Simulation summary

Task: estimate the scalar-relativistic CCSD(T) result for a two-atom system of uncharged K and La in free space (most stable electronic state found, E = 0 for the dissociated atoms) (remark: not checked against measurements).
Answer: potential energy of interaction with the atoms 1.6 Å apart 23.81 eV, potential energy of interaction with the atoms 1.8 Å apart 12.80 eV, potential energy of interaction with the atoms 2 Å apart 6.642 eV, potential energy of interaction with the atoms 2.2 Å apart 3.345 eV, potential energy of interaction with the atoms 2.4 Å apart 1.641 eV and potential energy of interaction with the atoms 2.6 Å apart 0.757 eV

Task: estimate the scalar-relativistic LDA result for a two-atom system of uncharged Sr and Ta in free space (most stable electronic state found, E = 0 for the dissociated atoms) (remark: not checked against measurements).
Answer: potential energy of interaction with the atoms 0.8 Å apart 570.5 eV, potential energy of interaction with the atoms 0.9 Å apart 352.4 eV and potential energy of interaction with the atoms 1 Å apart 221.3 eV

Task: estimate the scalar-relativistic ωB97M-V result for an isolated pair of neutral C and Sr atoms (lowest electronic state found, relative to the separate atoms) (remark: not checked against measurements).
Answer: potential energy of interaction with the atoms 0.125 Å apart 10663.8 eV, potential energy of interaction with the atoms 0.15 Å apart 7689.5 eV, potential energy of interaction with the atoms 0.2 Å apart 4459.3 eV, potential energy of interaction with the atoms 0.25 Å apart 2888.6 eV, potential energy of interaction with the atoms 0.3 Å apart 1961.8 eV and potential energy of interaction with the atoms 0.35 Å apart 1351.5 eV

Task: estimate the scalar-relativistic LDA result for a two-atom system of uncharged Cr and Rb in free space (most stable electronic state found, E = 0 for the dissociated atoms) (remark: not checked against measurements).
Answer: potential energy of interaction with the atoms 2 Å apart 1.655 eV, potential energy of interaction with the atoms 2.2 Å apart 0.469 eV, potential energy of interaction with the atoms 2.4 Å apart -0.197 eV, potential energy of interaction with the atoms 2.6 Å apart -0.597 eV and potential energy of interaction with the atoms 2.8 Å apart -0.826 eV

Task: estimate the scalar-relativistic Hartree-Fock result for a two-atom system of uncharged Ti and Sr in free space (most stable electronic state found, E = 0 for the dissociated atoms) (remark: not checked against measurements).
Answer: potential energy of interaction with the atoms 1.2 Å apart 62.60 eV, potential energy of interaction with the atoms 1.3 Å apart 43.73 eV, potential energy of interaction with the atoms 1.4 Å apart 31.06 eV, potential energy of interaction with the atoms 1.5 Å apart 22.15 eV, potential energy of interaction with the atoms 1.6 Å apart 15.98 eV and potential energy of interaction with the atoms 1.8 Å apart 8.845 eV

Task: estimate the scalar-relativistic ωB97M-V result for an isolated pair of neutral Ne and Xe atoms (lowest electronic state found, relative to the separate atoms) (remark: the same calculation in r2SCAN missed its lab check on noble gases' repulsion below 80 eV).
Answer: potential energy of interaction with the atoms 1.1 Å apart 62.60 eV, potential energy of interaction with the atoms 1.2 Å apart 42.33 eV, potential energy of interaction with the atoms 1.3 Å apart 29.68 eV, potential energy of interaction with the atoms 1.4 Å apart 21.44 eV, potential energy of interaction with the atoms 1.5 Å apart 15.77 eV and potential energy of interaction with the atoms 1.6 Å apart 11.67 eV

Task: estimate the scalar-relativistic MP2 result for a two-atom system of uncharged In and Tl in free space (most stable electronic state found, E = 0 for the dissociated atoms) (remark: not checked against measurements).
Answer: potential energy of interaction with the atoms 0.9 Å apart 529.8 eV, potential energy of interaction with the atoms 1 Å apart 338.5 eV and potential energy of interaction with the atoms 1.1 Å apart 221.0 eV

Q: What does scalar-relativistic r²SCAN give for a two-atom system of uncharged H and O in free space (most stable electronic state found, E = 0 for the dissociated atoms) (remark: not checked against measurements)?
A: The potential energy of interaction with the atoms 0.25 Å apart is 146.9 eV, the potential energy of interaction with the atoms 0.3 Å apart is 96.02 eV, the potential energy of interaction with the atoms 0.35 Å apart is 63.16 eV, the potential energy of interaction with the atoms 0.4 Å apart is 41.33 eV, the potential energy of interaction with the atoms 0.45 Å apart is 26.55 eV and the potential energy of interaction with the atoms 0.5 Å apart is 16.42 eV.

Task: estimate the scalar-relativistic CCSD(T) result for a two-atom system of uncharged Li and Bi in free space (most stable electronic state found, E = 0 for the dissociated atoms) (remark: not checked against measurements; lacks spin-orbit coupling, which matters here).
Answer: potential energy of interaction with the atoms 2.2 Å apart -0.689 eV and potential energy of interaction with the atoms 2.4 Å apart -1.171 eV

Q: What does scalar-relativistic r²SCAN give for a two-atom system of uncharged Zn and Au in free space (most stable electronic state found, E = 0 for the dissociated atoms) (remark: not checked against measurements)?
A: The potential energy of interaction with the atoms 0.8 Å apart is 484.5 eV, the potential energy of interaction with the atoms 0.9 Å apart is 296.5 eV, the potential energy of interaction with the atoms 1 Å apart is 186.1 eV, the potential energy of interaction with the atoms 1.1 Å apart is 118.4 eV, the potential energy of interaction with the atoms 1.2 Å apart is 75.08 eV and the potential energy of interaction with the atoms 1.3 Å apart is 47.21 eV.

Task: estimate the scalar-relativistic LDA result for an isolated pair of neutral Co and Cd atoms (lowest electronic state found, relative to the separate atoms) (remark: not checked against measurements).
Answer: potential energy of interaction with the atoms 0.3 Å apart 8200.5 eV, potential energy of interaction with the atoms 0.35 Å apart 5516.1 eV, potential energy of interaction with the atoms 0.4 Å apart 3833.8 eV, potential energy of interaction with the atoms 0.45 Å apart 2758.9 eV, potential energy of interaction with the atoms 0.5 Å apart 2014.3 eV and potential energy of interaction with the atoms 0.6 Å apart 1057.0 eV

Q: What does scalar-relativistic r²SCAN give for an isolated pair of neutral Pd and Cd atoms (lowest electronic state found, relative to the separate atoms) (remark: not checked against measurements)?
A: The potential energy of interaction with the atoms 1.4 Å apart is 43.51 eV, the potential energy of interaction with the atoms 1.5 Å apart is 27.69 eV, the potential energy of interaction with the atoms 1.6 Å apart is 17.21 eV, the potential energy of interaction with the atoms 1.8 Å apart is 5.855 eV, the potential energy of interaction with the atoms 2 Å apart is 1.143 eV and the potential energy of interaction with the atoms 2.2 Å apart is -0.648 eV.